Crystal & Space group & Case & Theory & Lattice constant a [Å] & Lattice constant c [Å] & Mean distance from the doped site to its 6 nearest neighbours [Å] & Change in volume per atom [%] \\
\hline
MgFe3C & #166 & substitutional O on the C site (O(C)), 1 out of 7 & PBEsol & 5.342 & 6.536 & 1.899 & 0.395 \\